crystal & case & method & remark & result \\
\hline
TiN(100) (clean surface) & reaction Ru(EtCp)(NC4H4) → C11H12NRu* + H* (by C-H scission, with the H going to the surface's N; Ru(EtCp)(NC4H4) = (ethylcyclopentadienyl)(pyrrolyl)ruthenium), 1.16 nm² supercell, gas pressure 10 Pa & transition-state theory on r²SCAN+rVV10 & this method missed its lab check on sticking probabilities; a lower, reacted state exists; crowded by its periodic images; with estimated vibrations & log10(A / s⁻¹) for the reaction from the adsorbed state at 250 °C 13.4; decadic logarithm of the rate coefficient in s⁻¹ for reaction out of the adsorbed state at 250 °C 5.2 \\
non-crystalline HfO$_2$ (OH coverage 6.7 nm⁻²) carrying the O-Ru(dmpd)* fragment of O-H* + Ru(dmpd)2 → O-Ru(dmpd)* + Hdmpd & reaction Ru(dmpd)* + H2 → RuH(dmpd)* + H* (with that H on an atom that held the fragment), surface cell area 1.19 nm² & optB88-vdW//r²SCAN+rVV10 & not checked against measurements; one patch of a glass that a learned potential made; the precursor's own reaction is doubtful & activation energy from the adsorbed state 0.95 eV; transition-state level, with the zero of energy at the separated reactants 0.66 eV \\